DFT results

DFT (r2SCAN) predicts that Si_3≡Si• plus SH near the Si(001) interface with HfSiO₄ (0.6 Å into the Si from interface 2, the lower (001) face of Si against HfSiO4) (remark: one site in one model; its depth differs with its charge; this method missed its lab check) has a S–H bond length in charge state 0 of 1.345 Å, an ω_e of the S-H stretch, charge state 0 of 2657 1/cm, an anharmonic S–H stretching frequency, charge state 0 of 2559 1/cm, a harmonic ν̃(S–D) for defect charge 0 of 1908 1/cm and an anharmonic S-D LVM wavenumber, q = 0 of 1857 1/cm.